Computed values

Task: estimate the B3LYP-D4/C-PCM result for Ga(OH)2(H2O)-PH2 (GaP cluster model), second intermediate of Ga-P bond oxidation by H2O2 in aqueous solution (6 further explicit waters, etchant at 1 mol/L, multistep oxidation; at this point: with the bond whole and a new group other than water on the metal).
Answer: interatomic distance r(Ga-P) for the bond to the departing group 2.693 Å